GeSb2Se4 (R3m), neutral Se-on-Sb antisite (site 1 of 2), 28-atom cell, from the pure elements by PBEsol (remark: doubtful: it includes the strain energy of another functional's geometry) => energy of formation 1.3 eV